First-principles data

When Ti$_3$Nb$_3$Ge$_2$Si (P-62m) is calculated with r²SCAN, the width of hyperbolic range is 0.00 eV and the mean interband ε2 from 800 to 2500 nm is 36.
We ran r2SCAN+rVV10 on Cs$_2$HgBr (Cmcm) and found that its absorption of a small sphere in water (400 to 700 nm) is 10 μm²/μm³ and its absorption of a small sphere in water (700 to 1350 nm) is 23 μm²/μm³.
We ran r²SCAN on TaNbSe$_3$ (P2$_1$/m) and found that its formation energy is -0.94 eV/atom.
When CaAg2RhF8 (P2/m) is calculated with r²SCAN, the log moment slope with log volume is 0.15 and the hydrostatic bulk modulus is 27.5 GPa.
When seligmannite (PbCuAsS$_3$) is calculated with r²SCAN, the elastic constant (C44) is 25.6 GPa, the elastic constant (C55) is 21.1 GPa and the elastic constant (C66) is 17.2 GPa.
When MgS (P4$_2$/mnm) is calculated with r²SCAN, the mean Bader basin volume (Mg) is 6.4 Å³ and the mean Bader basin volume (S) is 40.9 Å³.
When Sc$_4$Sb$_2$O (I4/mmm) is calculated with r²SCAN, the shear modulus is 43.0 GPa, the Young's modulus is 111 GPa, the Poisson ratio is 0.29, the density is 5.21 g/cm³, the hydrostatic bulk modulus is 84.8 GPa and the universal anisotropy index is 1.1.
When KNaV$_2$O$_6$ (C2/c) is calculated with r²SCAN, the electron density of states mass is 18 m_e, the effective density of conduction states at 300 K is 1.9e+21 per cm³, the distance to the next conduction band is 0.00 eV, the hole mass is 17 m_e, the hole density of states mass is 18 m_e and the effective density of valence states at 300 K is 1.9e+21 per cm³.
When CaPd$_5$Si (P4/mmm) is calculated with r²SCAN, the elastic constant (C11) is 186 GPa, the elastic constant (C12) is 128 GPa, the elastic constant (C13) is 94.6 GPa, the elastic constant (C33) is 188 GPa, the elastic constant (C44) is 43.4 GPa and the elastic constant (C66) is 83.8 GPa.
We ran r²SCAN on SrY$_2$H$_8$ (Immm) and found that its distance to the next valence band is 1.78 eV.
We ran r²SCAN on Y$_4$NiIn$_3$ (P4/mmm) and found that its mean Bader charge (Y) is 1.42 e, its mean Bader charge (Ni) is -1.69 e and its mean Bader charge (In) is -1.33 e.
We ran r²SCAN on AgAu$_5$Al$_2$ (Immm) and found that its states at the Fermi level per eV per atom of its element (Ag 4d) is 0.054, its states at the Fermi level per eV per atom of its element (Au 5d) is 0.090 and its states at the Fermi level per eV per atom of its element (Al 3p) is 0.41.